1. Ru(0001), with a quarter layer of O in hcp hollows (2×2), Br atom (bonded to Ti, and to 2 Ru of the surface; Br-Ti 2.61 Å, Br-surface Ru 2.60 to 2.75 Å) of intact adsorbed TiBr4, coverage 0.99 per nm²: RPBE ΔSCF on r2SCAN+rVV10 geometries (remark: its lab check passed, but had no case like this; partly dissociated, with a bond stretched by over 18%; at best metastable, as a reacted form is lower; a bond of the surface opens) Br 3d5/2 core-level binding energy (CLBE, Fermi-level reference, aligned to one measured peak) 69.47 eV